{"formula": "LiErP4O12", "sg": "C2/c, No. 15", "xc": "r²SCAN", "mean Bader charge (Li) [e]": 0.91, "mean Bader charge (Er) [e]": 2.38, "mean Bader charge (P) [e]": 3.89, "mean Bader charge (O) [e]": -1.57}
{"formula": "BaPbI", "sg": "R-3m, No. 166", "xc": "r2SCAN+rVV10", "nearest neighbours (Pb–Pb) [Å]": 3.12, "nearest neighbours (Ba–I) [Å]": 3.41}